First-principles data

Calculations on [Ag(C2H2N3)(H2O)] in water (linear, singlet, ligand bound by 1 ring N; ligand, in any protonation state: 1,2,4-triazole) with ωB97M-V/SMD//B3LYP-D4 with no outer waters yield an Ag–ligand Wiberg bond order (ring N donor) of 0.35 and an Ag–O(water) Wiberg bond order of 0.18. Calculations on [Ag(CH2N5)(H2O)] in water (linear, singlet, ligand bound by 1 ring N; ligand, in any protonation state: 5-aminotetrazolate) with ωB97M-V/SMD//B3LYP-D4 with no outer waters yield an Ag–ligand Wiberg bond order (ring N donor) of 0.33 and an Ag–O(water) Wiberg bond order of 0.18.